DFT results

## H-terminated 4H-SiC(000-1), neutral S atom on C's site, calculated in a cell of 0.98 square nanometers
r²SCAN+rVV10 results
remark: includes a rearrangement of the surface
mean length of the S atom's bonds to the host (in the third atomic layer): 2.27 Å